Computed values

Calculations on the step in which adsorbed Rh(CH2CHCH2)(CO)2 and adsorbed H react to give adsorbed Rh(CO)2 and adsorbed CH3CHCH2 on Rh(100) with RPBE//rev-vdW-DF2 (remark: this method puts whole depositions too far uphill) yield a Δ_rE for separately adsorbed species of -0.25 eV.

Calculations on a C atom (in a molecule with no bond to the surface; bonded to 2 H and 2 C; one of 2 alike) of intact adsorbed butanal on (101) face of alpha-cristobalite SiO2 with 2.4 O-bound trimethylsilyl groups and 2.4 OH groups per square nanometre (0.61 nm⁻² coverage) with r2SCAN ΔSCF on r2SCAN+rVV10 geometries (remark: its lab check passed, but had no case like this; one of several forms of this termination; at best metastable, as a reacted form is lower) yield a C 1s binding energy (referenced to the vacuum level of the adsorbate-free surface, calibrated to one measured line) of 290.12 eV.

With r2SCAN+rVV10//rev-vdW-DF2, we obtain for the reaction Ru(dmpd)2* + H* → Ru(dmpd)* + Hdmpd* on Ru(10-11) (Hdmpd: 2,4-dimethyl-1,3-pentadiene, dmpd: 2,4-dimethylpentadienyl) (remark: this method puts whole depositions too far uphill) a Δ_rE for separately adsorbed species of -3.50 eV.

With HSE06//r2SCAN+rVV10, we obtain for a single Al adatom on monolayer WSe2 (remark: the same calculation in r2SCAN+rVV10 missed its lab check on barriers; the program warned about an electronic state) an adatom migration barrier for hopping in the most favourable direction of 0.133 eV.

With r2SCAN, we obtain for w-AlN with 6.25% Zr and 2.08% compensating vacancies on the cation sublattice ((0001) layer, -1% biaxial strain, one quasi-random Al44Zr3N48 structure, lowest polarization-inversion path found with no constraint on the path, 48 formula units) (remark: not checked against measurements) a ferroelectric switching energy barrier of 72.5 meV per formula unit.

Calculations on an ordered monolayer of the thiol C7H8S (R-SH → RS* + ½ H2, R = benzyl) on bare Ir(111) (5.24 molecules per nm², 2 per cell) with rev-vdW-DF2 (remark: this kind of calculation missed its lab check; such changes were mostly too negative) yield a work function shift relative to the uncoated surface of -2.12 eV.

With DD-PBE0 on HSE06 geometries, we obtain for Ir on Hf's site in monoclinic HfO2 in P21/c (charge 0, spin 1/2, about C1 symmetry, nucleus: O with 1 Ir at 2.13 Å and 3 Hf at 2.17 to 2.32 Å, 2.13 Å from the atom with the most spin) an a_iso(¹⁷O) of -6.14 MHz, an anisotropic ¹⁷O hyperfine coupling constant b (A∥ = a + 2b) of -3.43 MHz, a C_Q(¹⁷O) of -4.18 MHz and a local spin population from Voronoi analysis of 0.018 electrons.

With r2SCAN+rVV10 with HSE06 band edges, we obtain for Cu on Ge's site in Ge4SeS3 in P-1 (an ordered alloy, on the 2i site with 2 S + 1 Se neighbours at a mean 2.48 Å) (remark: this method missed its lab check) an upper limit of the stable charge-state range of 0.00 e.

Calculations on the reaction SiHCl3* → SiCl3* + H* on Si-terminated C54-TiSi2(111) precovered with 8.8 Br per nm² (1.36 nm² cell) with optB88-vdW//rev-vdW-DF2 (remark: the same calculation in rev-vdW-DF2 missed its lab check on clean surfaces' barriers; the layer has a lower arrangement that the search missed; the surface itself rearranges; the search may have missed a lower arrangement of the layer; may include a further rebuilding of the surface; the layer is metastable) yield an E_a,app (from the gas-phase reactant) of 1.17 eV.

With HSE06, we obtain for manganese on the hafnium site in ordered Hf0.5Zr0.5O2 in Pc, no. 7 (polar orthorhombic phase, Hf and Zr in alternate (001) planes, charge +1, spin 2, about C1 symmetry, nucleus: O with 1 Mn at 1.88 Å, 1 Hf at 2.14 Å and 2 Zr at 2.15 to 2.33 Å, 1.88 Å from the atom with the most spin) (remark: a state with opposed spins is lower; the ground state is unsure) an a_iso(¹⁷O) of 1.46 MHz, an anisotropic ¹⁷O hyperfine coupling constant b (A∥ = a + 2b) of 3.09 MHz, a C_Q(¹⁷O) of -3.84 MHz, a quadrupolar asymmetry parameter η_Q of 0.35, a local spin population from Voronoi analysis of -0.035 electrons and a s contribution to the site's PAW-sphere spin magnetisation of -0.001 electrons.

With r2SCAN, we obtain for a Ga atom (bonded to 4 O; 2.81 Å from the defect) at an O vacancy with one H 4.1 Å away (charge -1; as H on metal; the missing O was bonded to 2 Ga and 1 Zn; the metals nearest to the vacant site are In at 2.0 Å, In at 2.1 Å, In at 2.4 Å, Ga at 2.8 Å and Ga at 3.5 Å) in amorphous InGaZnO4 (remark: not checked against measurements; a learned potential made the glass; it may ionize in a larger cell; metals trap two of the electrons, and in HSE06 such forms are almost never as stable as charge +1; without the cell's charged background, about 0.2 eV higher per unit of positive charge; with the core hole its sign may differ) a Ga 1s BE shift (initial state only) vs. mean Ga BE of the defect-free film of -0.29 eV and a defect-induced initial-state shift in the Ga 1s binding energy of the same atom of -0.46 eV.

With r2SCAN + T-matrix, we obtain for niobium at a substitutional site in Ge-I (net charge +1, off-centre Nb in the optimised geometry, akin to an interstitial with an adjacent vacancy) (remark: not checked against measurements; rough, as its electronic state depends on the k-points) a first (lowest) phonon-scattering resonance frequency, from phase shifts, whether sharp or broad of 1.7 THz.

Calculations on the reaction Sc* + F* + H(Me2amd)(g) → Sc(Me2amd)* + HF(g) (Me2amd = N,N'-dimethylacetamidinate) at a top Sc atom (originally bonded to 6 F) on ScF3(100) surface at a six-coordinate site (surface unit cell of 1.62 nm²) with RPBE//r2SCAN+rVV10 (remark: not checked against measurements) yield a ΔE of ligand uptake of 0.68 eV.

With HSE06, we obtain for Au on Si's site next to Sb on Si's site in diamond cubic Si in Fd-3m (charge 0, spin 1, about C3v symmetry, nucleus: Sb with 3 Si at 2.52 to 2.53 Å and 1 Au at 2.62 Å, part of the defect, 2.62 Å from the atom with the most spin) (remark: the ground state is unsure; rough, as it's sensitive to the k-mesh; the isotropic part lacks core polarization) an antimony-121 hyperfine interaction tensor eigenvalue of least magnitude of -87.6 MHz, a ¹²¹Sb HFC tensor principal value (intermediate in magnitude) of -87.6 MHz and a largest-magnitude principal component of A(¹²¹Sb) of -94.8 MHz.

Calculations on O vacancy in amorphous In–Sn–O with a cation ratio In:Sn of 9:1 (average of 6 O sites with 4 nearest-neighbor In) with HSE06 (remark: a learned potential made the glass; not checked against measurements; the RPA puts such levels lower in energy; some of its traps are shallow in r2SCAN, and may ionise in a larger cell; leaves out sites that trap nothing; at some sites another trap is over 1 eV lower) yield an E_CBM - E(2+/0) of -0.82 eV, an E_CBM − ε(+2/0), with any energy-lowering hop made in each charge state of -1.00 eV and a +2/0 transition level below the conduction band, with both charges kept at one site of -0.50 eV.

Calculations on an oxygen interstitial in galena (PbS) in Fm-3m, no. 225 with DD-RSH-CAM (remark: a lower state may be missing; spin-orbit coupling matters here, and is left out; this method missed its lab check) yield an E(0/2-) - E_VBM of 0.26 eV and an E_CBM - E(0/2-) of 0.33 eV.

Calculations on a 5-layer stack of H-MoTe2 in AbA BcB CaC BcB CaC stacking (stacking notation starts at the bottom, capitals mark anions) with HSE06 on r2SCAN+rVV10 geometries (remark: not checked against measurements) yield a VBM at Γ relative to the vacuum level above of -5.166 eV, a share of the VBM partial charge density in layer 1 from the bottom of 2 %, a share of the VBM partial charge density in layer 2 from the bottom of 20 %, a share of the VBM partial charge density in layer 3 from the bottom of 44 %, a share of the VBM partial charge density in layer 4 from the bottom of 28 % and a share of the VBM partial charge density in layer 5 from the bottom of 6 %.

With PBE0-D3(BJ) on r2SCAN+rVV10 geometries, we obtain for the reaction Si-Si + H2 → Si-H + H-Si of one molecule with one Si-Si bond in silicon-rich hydrogenated amorphous silicon nitride (SiN:H) with 13% H (modelled as Si52N56H16) (at one 2.37 Å bond picked as typical, with the attacked Si bonded to 2 N and 2 Si, and the leaving Si to 1 H, 2 N and 1 Si at angles of 100°, 114° and 119° to the bond) (remark: the same calculation in r2SCAN+rVV10 missed its lab check on reaction energies; the glass is a bond-switching model) a ΔE_rxn (vs. free molecule + empty glass, negative = favourable) of 0.57 eV.

With ωB97X-D3(BJ), we obtain for the transition state of the gas-phase ligand exchange Rh(Me-amd)(CO)2 + SiH3N(CH3)2 → Rh(N(CH3)2)(CO)2 + SiH3N(C(CH3)(NCH3))(CH3) (singlet path, step 1 of 2; Me-amd: N,N'-dimethylacetamidinate) a magnitude of ν_imag of 62 cm^-1 and a sum of Hirshfeld charges on the atoms of the first reactant of -0.04 e.

With HSE06, we obtain for zinc on the silicon site in β-Si3N4 in P6_3/m, no. 176 (neutral defect with 2 unpaired electrons) (remark: its small supercell probably lowers the symmetry; the force constants are rough) a harmonic zinc–nitrogen stretch constant for the 2 closest nitrogen atoms of 12.0 eV/Å², a Zn–N bond-stretching force constant k (3rd closest N atom) of 7.9 eV/Å² and a spring constant along the line from zinc to the 4th closest nitrogen atom of 5.6 eV/Å².

With DD-RSH-CAM, we obtain for a tungsten interstitial in rhombohedral AlLaO3 (remark: a lower state may be missing; the guest may have taken a host atom's site; this method missed its lab check) an upper limit of the stable charge-state range of 6 e.

Calculations on aluminum on the titanium site neighboring a hydrogen interstitial in antiferrodistortive TiSrO3 (charge 0, C1 but nearly Cs symmetry, atom: the defect's H, with 1 O, 1 Ti and 2 Sr as neighbours) with r2SCAN (remark: the perfect host has unstable modes in r2SCAN) yield an on-site force constant along the stiffest axis (all other atoms fixed) of 45.1 eV/Å², a middle eigenvalue of the on-site force-constant matrix with all other atoms held fixed of 3.44 eV/Å², a smallest eigenvalue of the on-site force-constant matrix with all other atoms held fixed of 2.29 eV/Å² and an E_ZP(H) − E_ZP(D) in the harmonic approximation of 92 meV.

With LAK on r2SCAN geometries, we obtain for a Ga atom (bonded to 4 O; 3.63 Å from the defect) at an O vacancy with one H 2.5 Å away (charge -1; as H on metal; the missing O was bonded to 1 Ga and 3 Zn; the metals nearest to the vacant site are Ga at 1.6 Å, Zn at 1.6 Å, Zn at 1.7 Å, Zn at 2.5 Å and Ga at 3.2 Å) in amorphous Ga-Zn oxide (Ga:Zn = 1:5) (remark: such values missed their lab check; a learned potential made the glass; metals trap two of the electrons, and in HSE06 such forms are almost never as stable as charge +1) a ⁷¹Ga QCC (C_Q) of -18.0 MHz.

Calculations on the initial complex formed between IrCl3 and N2H4 in the gas phase before protolytic cleavage to Ir(NH2NH)Cl2 and HCl (in the S = 1 spin state) with ωB97X-D3(BJ) yield a r(H–Cl) for the bond made in the reaction of 2.83 angstrom and a Mayer bond order of the new H–Cl bond made by the reaction of 0.00.